{"compound": "porous OSG (SiCOH) network of composition Si27C18O45H54 with three Si atoms for every two methyl groups", "system": "reaction Si-CH3 + HCl → Si-Cl + CH4 of one molecule with one Si-CH3 bond, at one 1.84 Å bond picked for a low product, with the attacked Si bonded to 3 O and 1 C, and the leaving C to 3 H and 1 Si at angles of 110°, 111° and 111° to the bond, with the molecule beside it, before it reacts", "method": "r2SCAN+rVV10", "remark": "the glass is a bond-switching model", "Bader effective charge of the Si being attacked [e]": 3.16, "net Bader charge on the departing C [e]": -0.75, "Bader charge of the chlorine from the molecule [e]": -0.38, "atoms-in-molecules (AIM) net charge of the transferred hydrogen [e]": 0.36}